DFT results

Compound & Theory & Remark & Adsorption energy at the step's foot, from the free atom (negative if bound) [eV] \\
\hline
single Mg adatom at an A step (with a square microfacet) of Al(111) & GGA-PBEsol & the same calculation in r2SCAN+rVV10 missed its lab check on metal adatoms & -1.843 \\
single Co adatom at a close-packed step of Nb(110) & r²SCAN+rVV10 & this method missed its lab check on metal adatoms; functionals disagree on its spin; the slab's magnetism may be an artefact & -4.696 \\
one Ir adatom at the triangular-microfaceted B step of the Pd(111) surface & RPBE & the same calculation in r2SCAN+rVV10 missed its lab check on metal adatoms; the adatom is metastable, as it's lower once it enters or rearranges the surface; the slab's magnetism may be an artefact & -4.729 \\
single Ti adatom at an A step (with a square microfacet) of Pt(111) & GGA-PBEsol & the same calculation in r2SCAN+rVV10 missed its lab check on metal adatoms & -8.494 \\
single In adatom at a close-packed step of Ag(100) & GGA-PBEsol & the same calculation in r2SCAN+rVV10 missed its lab check on metal adatoms & -3.125 \\
single Ag adatom at a close-packed step of Ta(110) & r²SCAN+rVV10 & this method missed its lab check on metal adatoms; the slab's magnetism may be an artefact & -3.703 \\
a single Cu adatom at a B step (with a triangular microfacet) of Mg(0001) & GGA-PBEsol & the same calculation in r2SCAN+rVV10 missed its lab check on metal adatoms; the adatom is metastable, as it's lower once it enters or rearranges the surface & -3.508 \\